ωB97M-V/SMD//B3LYP-D4 with no outer waters run on [Sn(OH)2(H2O)]⁰(aq), distorted trigonal pyramidal, singlet finished: WBI of the Sn–O(hydroxide) bond = 0.64, Sn–OH2 Wiberg bond index = 0.26
ωB97M-V/SMD//B3LYP-D4 with no outer waters run on [Sn(OH)(H2O)5]³⁺ in aqueous solution, octahedral, singlet finished: WBI of the Sn–O(hydroxide) bond = 0.76, smallest Wiberg bond order among the Sn–OH2 bonds = 0.40, maximum Sn–OH₂ Wiberg bond index = 0.41